Simulation summary

## RhPt₄Al₅ (No. 83), neutral vacancy on the Al sublattice (8-fold site), 30-atom cell, from the pure elements
HSE06 results
remark: doubtful: it includes the strain energy of another functional's geometry
energy of formation: 1.66 eV

## HfNi₂Te₃(001) slab (No. 12), 7.1 Å film
r²SCAN+rVV10 results
γ_surf: 0.58 J/m²

## Cu3Au-type MnPt₃, Mn-site Co, 25% Co
PBEsol+DMFT results
largest paramagnetic-state d-shell local moment at long times: 3.903 μB
largest unscreened (instantaneous) d-shell local moment: 4.018 μB

## KNaPdSe2 (Cmc21), Al substituting for Pd, 1 in 6
PBEsol results
substitution energy: 0.07 eV

## Zr₂Zn₃(110) slab (No. 43), 7.7 Å film
v2-sregTM results
calculated energy band gap: 0.00 eV

## rutile vanadium dioxide, vanadium-site Rh, 1 in 8
HISS results
cell spin magnetic moment: 6 μB
largest atomic spin magnetic moment: 1.161 μB

## Rb₂OsO₄ (No. 121)
MS1 results
m_e*: 3.42 m_e

## Sc₄ZrAg (No. 123)
SG4 results
remark: doubtful: it includes the strain energy of another functional's geometry
ΔH_f: -0.05 eV atom⁻¹

## In₂PSb (No. 164), neutral vacancy on the P sublattice (site 1 of 2), 36-atom cell, from the pure elements
r²SCAN results
remark: doubtful
energy of formation: 0.87 eV

## Pt9InSn2 (P4/mmm), Ir substituting for Pt (site 3 of 4), 1 in 36
PBEsol results
density of electronic states g(E) within roughly 0.4 eV on either side of the Fermi level: 0.458 states/eV per atom

## Cs₂CaCdI₆(101̄0) slab (No. 164), 7.1 Å film
GW (G0W0@r²SCAN) results
calculated energy band gap: 5.52 eV

## Nb₂RuPd₅ (No. 55), neutral vacancy on the Ru sublattice, 32-atom cell
PBEsol results
density of electronic states g(E) within roughly 0.4 eV on either side of the Fermi level: 0.751 states/eV per atom